- a-InGaZnO4 cooled at a rate of 270 × 10¹² K/s, In atom (bonded to 6 O at 2.10 to 2.30 Å), sample 3, generated by quenching, no defect introduced: r2SCAN meta-GGA (remark: such values missed their lab check, which had only other elements; a learned potential made the glass) ¹¹⁵In NMR quadrupolar coupling parameter C_Q -94 MHz, asymmetry parameter η of the electric field gradient tensor 0.59